Computed values

clean amorphous InGaZnO₄ surface, C atom (bonded to 3 H and Si; C-Si 1.86 Å; one of 5 alike) of intact adsorbed SiMe3(NHSiMe3), adsorbed at an areal density of 0.86/nm² by HSE06 ΔSCF on r2SCAN+rVV10 geometries (remark: its lab check passed, but had no case like this; one small patch, and a learned potential made the glass; a bond of the surface opens) -> core-level C 1s binding energy (from the vacuum level of the adsorbate-free surface, calibrated to one measured line) 290.02 eV